Calculated properties

According to PBEsol on r²SCAN geometries, Rh diffusion via vacancies in Ti₂AlC (P6₃/mmc, No. 194) (occupying the Al lattice site, associated with a missing Al atom) (remark: the same calculation in r2SCAN missed its lab check; diffusion in real samples may be far faster) has an E_a for diffusion, equilibrium c_v, vs. bulk Al of 3.66 eV.
According to PBEsol on r²SCAN geometries, Mo migration by the vacancy mechanism in Ru2Al3 (I4/mmm) (on Ru's site, paired with a vacancy of Ru, rich limits set by the pure elements or spontaneous vacancies, ignoring other compounds) (remark: the same calculation in r2SCAN missed its lab check; an upper bound; diffusion in real samples may be far faster) has a diffusion activation energy at the equilibrium vacancy concentration under Ru-rich conditions of 5.39 eV and a diffusion activation energy at the equilibrium vacancy concentration under Al-rich conditions of 3.71 eV.